Within HSE06 at r2SCAN's lattice, Al substituting for Y in cubic Y2O3 in Ia-3 (q = -1, C1 with pseudo-C2 symmetry) is found to have a mean Al–O distance (defect Al to 4 O neighbours) of 1.863 angstrom. Within r2SCAN+rVV10, the band of the N-C stretch of CH3 bonded to N (one mode per cell) at the reacting site after the step Si-H* + Hf(NEtMe)4 → Si-NEtMe* + HfH(NEtMe)3 on Si(100)-(2×1)-H phase with all dimers doubly occupied as H–Si–Si–H (lateral cell size 1.2 nm²) (remark: the product may have lower forms) is found to have a mean length of the bonds involved in the stretch of 1.456 angstrom, a bond-parallel Cartesian force constant k∥ between the two bonded atoms of 19.9 eV/Å² and a contribution of the assigned motion to the band of 31 %.